First-principles data

[r2SCAN+rVV10//rev-vdW-DF2] the reaction Al(iPr-amd)(C2H5)2* → Al(C2H5)2* + iPr-amd* on Al-terminated θ-CuAl2(001), iPr-amd: N,N'-diisopropylacetamidinate (remark: the same calculation in rev-vdW-DF2 missed its lab check; the saddle has no imaginary mode on a rigid slab; DFT didn't follow the whole path): activation energy from the adsorbed reactant = 0.79 eV, apparent activation energy relative to the gas-phase reactant = -0.35 eV
[r2SCAN+rVV10//rev-vdW-DF2] ring cleavage of surface-bound cyclo[CCCH(O)CHCH] to give the open-chain species CCHCHCH(C)O* on Ru(101̄1) (remark: the same calculation in rev-vdW-DF2 missed its lab check; the saddle has no imaginary mode on a rigid slab; DFT didn't follow the whole path): activation energy from the adsorbed reactant = 0.45 eV